DFT results

## AlAs (space group F-43m, No. 216), under a constant hydrostatic tension of 2 GPa, in tension along [100], other stresses relaxed, stress and strain counted from the hydrostatic state
r2SCAN meta-GGA results
transverse strain perpendicular to the loading direction and to [010] at 1% tensile strain: -0.3 %
transverse strain perpendicular to the loading direction and to [010] at 2.5% tensile strain: -0.7 %
transverse strain perpendicular to the loading direction and to [010] at 5% tensile strain: -1.4 %
transverse strain perpendicular to the loading direction and to [010] at 7.5% tensile strain: -1.9 %
transverse strain perpendicular to the loading direction and to [010] at 10% tensile strain: -2.5 %
transverse strain perpendicular to the loading direction and to [010] at 12.5% tensile strain: -2.8 %

## bixbyite In2O3(111) with a bridging hydroxyl coverage of 3.4 OH/nm², reaction O-H* + SnI4 → O-SnI3* + HI (first ligand exchange), 1.78 nm² cell
HSE06-D3(BJ)//r²SCAN+rVV10 results
remark: r2SCAN+rVV10 missed its lab check on barriers; a lower path may exist; the saddle may be that of another motion
activation energy from the adsorbed state: 1.67 eV
E_TS − E(separated reactants): -0.44 eV
E_b,rev from an intermediate state: 0.50 eV
overall energy barrier including desorption (largest rise from any state to a later one): 2.04 eV

## MoP (space group P-6m2, No. 187), substitutional manganese impurity at the phosphorus site, rich limits set by the pure elements or spontaneous vacancies, ignoring other compounds
PBEsol on r²SCAN geometries results
remark: not checked against measurements
dissolution energy of Mn from bulk Mn (Mo-rich): 1.98 eV
dissolution energy of Mn from bulk Mn (P-rich): 3.50 eV

## clean Cu(111), B atom (in BH2; bonded to 2 H, and to 3 Cu of the surface) of the adsorbed product of the step BH3 → BH2* + H*, coverage 1.14 per nm²
PBEsol ΔSCF on r²SCAN+rVV10 geometries results
remark: not checked against measurements; the product may have lower forms
E_B(B 1s) + Φ(adsorbate-free surface) − E_B(B 1s of B bonded to 3 H in gas-phase BH3): -4.96 eV

## sapphire (Al2O3), substitutional mercury impurity at the aluminum site, charge 0, spin 1/2, about C1 symmetry
DD-PBE0 on HSE06 geometries results
sum of Al atomic spin populations: -0.01 electrons
sum of Hg atomic spin populations: 0.25 electrons
sum of O atomic spin populations: 0.76 electrons

## amorphous 3:2:1 indium-gallium-zinc oxide, In atom (neighbours O at 2.04, 2.13, 2.22, 2.43 and 2.60 Å; H at 1.79 Å; nearest metal Ga at 3.14 Å; 1.79 Å from the defect) at interstitial H (charge -1; as H on metal; nearest metals In at 1.8 Å, Ga at 1.9 Å, Ga at 2.3 Å, In at 2.6 Å and Ga at 3.7 Å)
HSE06 ΔSCF on r²SCAN geometries results
remark: not checked against measurements; a learned potential made the glass; usually not the lowest form at this charge; includes a lasting rearrangement of the glass; without the cell's charged background, about 0.2 eV higher per unit of positive charge
In 3d XPS binding energy shift vs. the mean over In atoms in the defect-free film: 0.28 eV

## clean Ru(0001), ordered monolayer of the amine C10H6F17N (R-NH2 → RNH2*, R = 1H,1H,2H,2H-perfluorodecyl), 2.27 molecules per nm², 1 per cell
rev-vdW-DF2 results
remark: this kind of calculation missed its lab check; such tilts were far too large
chain tilt θ_t away from the perpendicular to the surface: 57 °

## wurtzite BeO (space group P63mc, No. 186), boron interstitial, charge +3
GGA-PBEsol results
minimum principal value of the onsite force-constant tensor Φ_ii of the boron atom: 23.0 eV/Å²
middle eigenvalue of the on-site force-constant matrix of B: 30.0 eV/Å²
on-site spring constant k_max of boron in the direction of greatest stiffness: 33.6 eV/Å²

## zinc-blende CdTe, tellurium vacancy, net spin 1 μB at charge +1 and 0 μB at charge 0
DD-r²SCAN + one-dimensional multiphonon theory with HSE06 coupling results
remark: one charge is never the lowest (negative U); one vibration describes it poorly; near or past the s-wave limit, so it only shows fast capture; such values missed their lab check badly, and real capture can be far faster
electron capture cross-section σ_n at 300 K via direct multiphonon emission, defect charge q = +1 before capture: 1e-12 cm²

## F_S in freestanding 1L MoS2 (2H phase, biaxial strain ε = +4%)
HSE06 hybrid DFT results
remark: not checked against measurements
neutral-defect formation energy versus F2(g) and α-S: -0.33 eV

## β-Si3N4(10-10) with NH2 and NH coverages of 4.5 and 4.5 nm⁻², etch step (*N)3Si(NH2) + HCl(g) → (*N)2SiCl(NH2) + *NH (HCl breaking the Si-N back bond), 1.32 nm² cell
r²SCAN+rVV10 results
remark: the saddle covers only a later part of the step; charges from the smooth valence density
net atomic charge of the reacting N in the TS from Bader analysis: -2.01 e
net atomic charge of the reacting Si in the TS from Bader analysis: 2.94 e
net atomic charge of the reacting Cl in the TS from Bader analysis: -0.73 e
net atomic charge of the reacting H in the TS from Bader analysis: 0.48 e

## HfSiO4 (space group I41/amd), Si on Hf's site next to a vacancy of Hf, charge -1, spin 1/2, about C1 symmetry, nucleus: Hf with 8 O at 1.98 to 2.36 Å, 2.36 Å from the atom with the most spin
r²SCAN on HSE06 geometries results
remark: the isotropic part lacks core polarization
Hf-177 isotropic HFCC: -11.7 MHz
¹⁷⁷Hf dipolar HFC A_dip (A∥ = A_iso + 2A_dip): -0.50 MHz

## rutile SnO2 (space group P42/mnm, No. 136), defect pair of a substitutional aluminum impurity at the tin site and a substitutional fluorine impurity at the oxygen site, charge +1, spin 1/2, about Cs symmetry, nucleus: Al with 5 O at 1.85 to 2.04 Å, part of the defect, 2.04 Å from the atom with the most spin
r²SCAN on HSE06 geometries results
²⁷Al C_Q: 7.39 MHz
Voronoi spin population of the atom: -0.009 electrons

## ligand-exchange reaction SiH3N(CH3)2(g) + Ga(CH3)3(g) → SiH2(CH3)(N(CH3)2)(g) + GaH(CH3)2(g)
ωB97M-V//ωB97X-D3(BJ) results
Eckart tunnelling factor κ at 100 °C for the highest TS: 1
Eckart tunnelling factor κ at 200 °C for the highest TS: 1
Eckart tunnelling factor κ at 300 °C for the highest TS: 1
Eckart tunnelling factor κ at 400 °C for the highest TS: 1

## amorphous 2:3:1 indium-gallium-zinc oxide, In atom (bonded to 6 O; 3.55 Å from the defect) at interstitial H (charge -1; as a hydroxyl; nearest metals Ga at 2.5 Å, In at 2.7 Å, Ga at 2.9 Å, In at 2.9 Å and Ga at 3.1 Å)
r2SCAN meta-GGA results
remark: not checked against measurements; a learned potential made the glass; metals trap two of the electrons, and in HSE06 such forms are almost never as stable as charge +1; without the cell's charged background, about 0.2 eV higher per unit of positive charge; with the core hole its sign may differ
In 1s XPS binding energy shift (initial-state approximation) referenced to the mean of all In sites in the defect-free film: 0.12 eV
initial-state indium 1s core-electron binding energy minus that of the same atom without the defect: 0.14 eV

## zinc-blende GaP (space group F-43m), Rh on Ga's site, net spin 1 μB at charge +1 and 0 μB at charge 0
DD-r²SCAN results
remark: the spin is unsure; a lower electronic state was found; such values missed their lab check
Franck–Condon relaxation energy in charge state +1 after a vertical transition from charge state 0: 0.26 eV
Huang–Rhys factor on the q = +1 potential energy surface, starting from the q = 0 structure: 24
effective phonon energy ħΩ in charge state +1, along the +1/0 configuration coordinate: 10 meV
Franck–Condon relaxation energy in charge state 0 after a vertical transition from charge state +1: 0.26 eV
Huang–Rhys factor on the q = 0 potential energy surface, starting from the q = +1 structure: 17
effective phonon energy ħΩ in charge state 0, along the +1/0 configuration coordinate: 15 meV